DFT results

amorphous sp²-bonded BN | r2SCAN on r2SCAN+rVV10 cells (remark: the glass is a bond-switching model) | calculated E_gap with localized tail states counted: 2.53 eV
amorphous GaZnO_x with Ga/Zn = 1/5 (atomic ratio) | DD-PBE0 (remark: a learned potential made the glass; larger cells give narrower gaps) | calculated energy gap including band-tail states: 3.59 eV
a-As₂Se₃ | r2SCAN on r2SCAN+rVV10 cells (remark: a learned potential made the glass) | calculated E_gap with localized tail states counted: 1.52 eV
amorphous InGaZnO4 | DD-PBE0 (remark: a learned potential made the glass; larger cells give narrower gaps) | calculated energy gap including band-tail states: 3.43 eV
amorphous oxide of indium, gallium and zinc, metal atomic ratio 5:1:6 | HSE06 (remark: a learned potential made the glass; this method's gaps are too narrow, to judge by measurements; larger cells give narrower gaps) | calculated energy gap including band-tail states: 2.17 eV
amorphous InSiO_x with In/Si = 14/1 (atomic ratio) | HISS (remark: a learned potential made the glass; not checked against measurements; larger cells give narrower gaps) | calculated energy gap including band-tail states: 3.05 eV
hydrogenated amorphous silicon nitride (SiN:H) with 20% H | HSE06 on r2SCAN+rVV10 cells (remark: the glass is a bond-switching model) | calculated E_gap with localized tail states counted: 5.17 eV
amorphous In-Ga-Zn oxide (In:Ga:Zn = 2:2:1) | HISS (remark: a learned potential made the glass; larger cells give narrower gaps) | calculated energy gap including band-tail states: 3.44 eV